Computed values

Calculations on a defect pair of Si replacing Ga and an As-site vacancy in CuAu-I ordered InGaAs2 (P-4m2, tetragonal) (alloy in an ordered configuration) with hybrid DFT (HSE06) yield an E(2+/+) - E_VBM of 0.09 eV, an E_CBM - E(2+/+) of 0.53 eV, an E(+/0) - E_VBM of 0.36 eV and an E_CBM - E(+/0) of 0.27 eV. With hybrid DFT (HSE06), we obtain for rhombohedral ZnSnF6 (0001) (R-3, rhombohedral) (terminated by half a plane of Zn, with 3 F beneath, from the bulk band edges) an ionisation energy of 12.08 eV.